Simulation summary

an isolated neutral Ga–Hf atom pair (lab energies for Ga on stationary Hf, classical scattering off the repulsive wall of the lowest electronic state found) was studied in scalar-relativistic r²SCAN (remark: not checked against measurements), where its nuclear stopping cross-section εn at an incident energy of 139 eV equals 251 eV Å², its nuclear stopping cross-section εn at an incident energy of 417 eV equals 479 eV Å², its nuclear stopping cross-section εn at an incident energy of 1391 eV equals 910 eV Å² and its nuclear stopping cross-section εn at an incident energy of 4172 eV equals 1540 eV Å². a freestanding ZrO₂ membrane with (112) faces and 8 cation layers, derived from the tetragonal P42/nmc polymorph (indexing cell 3.6 Å × 3.6 Å × 5.2 Å, O-to-NH substitution density of 1 per 37 Å² per side) was studied in r²SCAN+rVV10 (remark: not checked against measurements; it may have no barrier to the lower form; sensitive to the arrangement of H; only metastable), where its magnitude of the vacuum-level step across the film equals 0.01 eV and its Δ(E_vac − E_VBM) relative to the bare film (bulk VBM, mean of the two faces) equals 0.88 eV. Within r²SCAN+rVV10, single Pb atom on freestanding monolayer 1H-WS₂ with one W and three adjacent S atoms removed from the upper face (at the highest point of the minimum-energy path through the sheet) is found to have a Δz from the sheet mid-plane (positive upward) of -0.83 Å, a Bader charge of Pb of 0.57 e, a Hirshfeld atomic spin moment, Pb of 0.00 Bohr magnetons, a net spin moment of 0 Bohr magnetons, a minimum Pb–S distance of 2.52 Å and a minimum Pb–W distance of 2.80 Å. Ni(CH₂CHCH₂)* → Ni(CH₂CHCH)* + H* on Al/Ni-terminated NiAl(110) with 6.4 preadsorbed Al(CH₃) per nm² (cell cross-section 0.94 nm^2) was studied in rev-vdW-DF2 (remark: the layer rearranges into a higher form than its reference, and a lower one may exist), where its transition-state C–H bond length for the bond being broken equals 1.59 Å, its imaginary frequency of the transition state (magnitude, rigid slab) equals 1023 cm^-1, its q_ads(TS), net Bader charge equals -1.16 e and its ZPE correction to Ea,fwd equals -0.19 eV. NH2NH adsorbed on Mo(110) precovered with 2.3 (Cp) per nm² (1.75 nm² cell) was studied in rev-vdW-DF2 (remark: this method missed its lab check on clean surfaces; the clean surface's cell may differ in width), where its adsorption energy difference from the bare surface (positive if weaker) equals 0.26 eV. a vacuum-separated Hf₀.₅Zr₀.₅O₂ (010) slab containing 6 cation planes and constructed from the non-centrosymmetric orthorhombic structure (space group Pca2_1) (polar along c, Hf and Zr ordered in alternate layers, after adsorption of 1 HF on each face of the 27 Å² cell) was studied in one-shot HSE06 on r²SCAN+rVV10 orbitals and geometries (remark: not checked against measurements), where its surface energy per unit area (mean of both faces, relative to the crystal and free HF at 0 K) equals 0.5 J/m2, its total energy referenced to the bulk monoclinic (P21/c) crystal and isolated HF molecules at T = 0 K equals 198.1 meV per cation, its energy of the parent bulk crystal relative to the bulk monoclinic (P21/c) phase equals 66.1 meV per cation and its [E(slab + n HF) − E(bare slab) − n E(HF)]/n equals -2.247 eV. free-standing 2H-MoS₂ ML with Re at one Mo site and an H atom adsorbed beside it was studied in HSE06 hybrid DFT, where its thermodynamically stable charge state with the Fermi level at mid-gap equals 0.00 e, its highest thermodynamically stable charge state equals 2 e and its most negative stable charge state equals 0.00 e. Within r²SCAN+rVV10, the removal of one surface atom as Ag(g) on Br-covered Ag(100) at a coverage of 9.0 Br atoms/nm², starting from the clean surface (1.33 nm^2 surface supercell) (remark: not checked against measurements; a rebuilt layer, which a real surface needn't reach; an upper bound) is found to have a removal energy at the easiest site found, with any ligands taken from the surface of 3.97 eV.